DFT results

Within r²SCAN+rVV10, KAgMgTe2 (I-4m2, #119) is found to have an energy of formation of -0.88 eV/atom.
Within r2SCAN meta-GGA, DyAl3C3 (P63/mmc) is found to have an energy of formation of -0.44 eV/atom.